Calculated properties

Within r2SCAN, a F–F defect pair (F_i–F_i) in wurtzite gallium(III) nitride (ground-state configuration in each charge state) (remark: not checked against measurements) is found to have a relaxation volume in charge state -1 with the Fermi level at the valence band maximum of 16.0 Å3, an Ω_rel for q = -1 with E_F at the conduction-band minimum of 10.3 Å3, a biaxial strain coefficient of the formation energy ((001) plane, tensile strain positive) in charge state -1, Fermi energy at the valence-band maximum of -127 meV/%, a rate of change of the formation energy with uniaxial-stress tensile strain along [100], q = -1, Fermi energy at the valence band edge, lowest value over orientations of -49 meV/% and a max. dE_f/dε over orientations (uniaxial stress ∥ [100], tensile ε > 0, q = -1, E_F = E_VBM) of -31 meV/%.
P trapped at a vacancy of Al in Al3Sc (Pm-3m) (P next to 4 Sc and 8 Al) was studied in r2SCAN (remark: rough, from a coarse k-mesh), where its Ω_rel equals -3.0 Å3.
Within RPBE, a Pd–vacancy defect pair (PdNi–VNi) in orthorhombic nickel monosilicide (Pnma) (at the energy minimum of the migration path) (remark: a rival form or path lies close; not checked against measurements) is found to have an Ω_rel of 0.9 Å3.
Within DD-r2SCAN, a B substitutional on As (BAs) in zincblende gallium(III) arsenide (ground-state configuration in each charge state) is found to have a relaxation volume in charge state -2 with the Fermi level at the valence band maximum of -17.3 Å3, an Ω_rel for q = -2 with E_F at the conduction-band minimum of -53.8 Å3, a biaxial strain coefficient of the formation energy ((001) plane, tensile strain positive) in charge state -2, Fermi energy at the valence-band maximum of 93 meV/% and a strain coefficient of the formation energy for uniaxial stress along [110], tension positive, charge state q = -2, E_F = VBM of 46 meV/%.
Within RPBE, a Si-on-Mo antisite (SiMo) in alpha-moly disilicide (remark: not checked against measurements) is found to have an Ω_rel of 4.6 Å3, a biaxial strain coefficient of the formation energy, (001) plane, tensile strain positive of -174 meV/% and a dE_f/dε (uniaxial stress ∥ [100], tensile ε > 0) of -66 meV/%.
The S vacancy (VS) in cubic zinc(II) sulfide (ground-state configuration in each charge state) was studied in HSE06 (remark: not checked against measurements), where its relaxation volume in charge state -1 with the Fermi level at the valence band maximum equals -23.0 Å3, its Ω_rel for q = -1 with E_F at the conduction-band minimum equals -33.2 Å3, its lowest (most negative or least positive) strain derivative of the formation energy among defect orientations, (001) biaxial tension, charge state -1, Fermi level at the valence band maximum equals 53 meV/%, its (dE_f/dε_∥)_max over orientations, (001) biaxial strain, tension positive, q = -1, E_F = E_VBM equals 161 meV/%, its rate of change of the formation energy with uniaxial-stress tensile strain along [110], q = -1, Fermi energy at the valence band edge, lowest value over orientations equals 27 meV/% and its max. dE_f/dε over orientations (uniaxial stress ∥ [110], tensile ε > 0, q = -1, E_F = E_VBM) equals 82 meV/%.
Within DD-r2SCAN, a N–Si defect pair (NO–SiHf) in HfO2 (hafnium dioxide) (Pca21) (ground-state configuration in each charge state) (remark: not checked against measurements) is found to have a relaxation volume in charge state +1 with the Fermi level at the valence band maximum of 1.8 Å3, an Ω_rel for q = +1 with E_F at the conduction-band minimum of 3.6 Å3, a biaxial strain coefficient of the formation energy ((001) plane, tensile strain positive) in charge state +1, Fermi energy at the valence-band maximum of 27 meV/% and a strain coefficient of the formation energy for uniaxial stress along [100], tension positive, charge state q = +1, E_F = VBM of -16 meV/%.
The Si vacancy (VSi) in β-trisilicon tetranitride (P63/m) (ground-state configuration in each charge state) was studied in r2SCAN (remark: not checked against measurements), where its V_rel (q = 0) equals -1.3 Å3.
Within r2SCAN, Cu at a substitutional site (CuIr) in Ir (iridium) (Fm-3m) is found to have a relaxation volume V_rel calculated with a supercell of 216 lattice sites of -2.0 Å3, a d_min(defect–Ir) of 2.71 angstrom and a Bader net charge of the copper atom forming the defect of 0.40 e.
Within DD-r2SCAN, potassium substituting for zinc in ZnO (most stable geometry for each charge state) (remark: not checked against measurements) is found to have a V_rel (q = 0) of 14.2 Å3, a rate of change of formation energy with (001) in-plane biaxial tensile strain at charge 0 of -155 meV/%, a strain derivative of the defect formation energy for uniaxial stress along [100] (tensile strain positive), charge state 0, minimum over defect orientations of -48 meV/% and a maximum ∂E_form/∂ε over orientations, uniaxial tension along [100] with lateral relaxation, charge state 0 of -32 meV/%.
Within DD-r2SCAN, a C–F defect pair (CAl–FO) in alpha-aluminium oxide (ground-state configuration in each charge state) (remark: not checked against measurements) is found to have a relaxation volume in charge state +1 with the Fermi level at the valence band maximum of -0.2 Å3 and an Ω_rel for q = +1 with E_F at the conduction-band minimum of 7.8 Å3.
Within r2SCAN, the Ir vacancy (VIr) in IrSi (iridium monosilicide) (Pnma) (remark: the crystal distorts easily, so it may depend on the cell; may depend on the cell's size) is found to have a relaxation volume V_rel calculated with a supercell of 192 lattice sites of -4.1 Å3 and a minimum distance between the vacant lattice site and Si of 2.26 angstrom.